{"compound": "paramontroseite vanadium dioxide", "system": "(010)-plane biaxial strain: +2.4%, cell clamped out of plane", "method": "optB86b-vdW+SOC", "density of states within about 0.4 eV of the Fermi level [states/eV per atom]": 0.537, "largest spin moment on one atom [μB]": 1.034, "largest orbital moment on one atom, in size [μB]": 0.026}
{"compound": "Au6InSn", "space_group": "P-6m2, #187", "method": "r2SCAN meta-GGA", "energy of formation [eV per atom]": -0.06}
{"compound": "CaMgSb", "space_group": "I4/mmm, #139", "method": "SCAN", "volume [Å³ per atom]": 26.7}
{"compound": "BaTl2S2Se2", "space_group": "Cccm, #66", "method": "AM05", "hole mass (harmonic mean over directions) [m_e]": 0.655}
{"compound": "KCuS", "space_group": "Cmcm, #63", "method": "r2SCAN+D3(BJ)-ATM", "energy of formation [eV per atom]": -0.87}
{"compound": "YPt2Si2", "space_group": "I4/mmm, #139", "method": "DFT (PBEsol)", "volume [Å³ per atom]": 16.8}
{"compound": "Mg3Cd2HgSe6", "space_group": "P3m1, #156", "system": "lattice fixed to that of Mg3Cd2HgS6", "method": "B3LYP", "calculated band gap [eV]": 2.20}
{"compound": "PdNi2AgSn2", "space_group": "Cmmm, #65", "system": "(100) in-plane biaxial strain of +0.8%", "method": "r2SCAN meta-GGA", "remark": "without LO-TO splitting", "top optical phonon [cm⁻¹]": 238}